{"compound": "hexagonal CaLa2Ag6", "space_group": "P6/mmm", "method": "DFT-PBEsol", "density of states within about 0.4 eV of the Fermi energy [states/eV per atom]": 0.694}
{"compound": "BaMg2AgIn", "space_group": "I4mm", "method": "MN15-L", "density of states within about 0.4 eV of the Fermi energy [states/eV per atom]": 0.744}
{"compound": "cubic perovskite BaMoO3", "space_group": "Pm-3m", "system": "Se_Mo center, 1 out of 8", "method": "DFT-HSE06", "density of states within about 0.4 eV of the Fermi energy [states/eV per atom]": 0.262}
{"compound": "hexagonal Zr6IrSn2", "space_group": "P-62m", "system": "Sb_Sn center, 1 out of 6", "method": "DFT-r2SCAN", "density of states within about 0.4 eV of the Fermi energy [states/eV per atom]": 0.906}
{"compound": "orthorhombic IrCo6Ni5", "space_group": "Cmmm", "method": "HSE12s", "remark": "doubtful: the cells may be in different spin or electronic states, so their differences needn't come from the stated change", "density of states within about 0.4 eV of the Fermi energy [states/eV per atom]": 0.347, "spin polarization ratio near the Fermi energy [%]": -42.91, "maximum local spin moment [μ_B]": 2.372}
{"compound": "triclinic Sn2GeTe4", "space_group": "P-1", "system": "Bi_Sn center, 1 out of 10", "method": "DFT (LDA)", "density of states within about 0.4 eV of the Fermi energy [states/eV per atom]": 0.402}
{"compound": "MgCu2-type lanthanum dialuminide", "system": "Cd_Al center, 1 out of 32", "method": "DFT-PBEsol", "density of states within about 0.4 eV of the Fermi energy [states/eV per atom]": 0.581}
{"compound": "orthorhombic Ba2Rh5Ge4", "space_group": "Fmmm", "method": "DFT-r2SCAN", "density of states within about 0.4 eV of the Fermi energy [states/eV per atom]": 0.406}
{"compound": "RhPd4Cu5", "space_group": "P4/mmm", "system": "neutral Cu vacancy (site 2 of 3), 40-atom cell", "method": "DFT-PBEsol", "density of states within about 0.4 eV of the Fermi energy [states/eV per atom]": 1.131, "spin polarization ratio near the Fermi energy [%]": -9.85, "total magnetic moment per cell [μ_B]": 5.187, "maximum local spin moment [μ_B]": 0.760}
{"compound": "Sc3Ru2Au", "space_group": "P4/mmm", "system": "neutral Sc vacancy (13-fold site), 24-atom cell", "method": "MS-PBEl", "density of states within about 0.4 eV of the Fermi energy [states/eV per atom]": 0.498}
{"compound": "hexagonal Sc5Bi3S", "space_group": "P6_3/mcm", "method": "rMS-RPBEl", "density of states within about 0.4 eV of the Fermi energy [states/eV per atom]": 0.761}
{"compound": "antiperovskite Ni3InN", "method": "DFT-HSE06", "density of states within about 0.4 eV of the Fermi energy [states/eV per atom]": 0.200}